Calculated properties

We ran r²SCAN+rVV10 on the reaction HfBr3* + F* + HBr(g) → HfBr4* + HF(g) at the added Hf atom (originally bonded to 6 F) on HfF4(100) carrying one additional HfF4 formula unit (1.52 nm^2 surface supercell) (remark: not checked against measurements; a state may be metastable) and found that its reaction energy of the ligand's uptake is 0.58 eV.
We ran LAK on r²SCAN geometries on an O atom (bonded to 3 Ga; 3.60 Å from the defect) at an O vacancy (charge 0; the missing O was bonded to 3 Ga; nearest metals Ga at 1.3 Å, Ga at 1.4 Å, Ga at 3.0 Å, Ga at 3.2 Å and Ga at 3.5 Å) in a-GaZnO (Ga:Zn = 5:1) (remark: such values missed their lab check; a learned potential made the glass; includes a lasting rearrangement of the glass) and found that its oxygen-17 quadrupolar coupling C_Q is 4.78 MHz.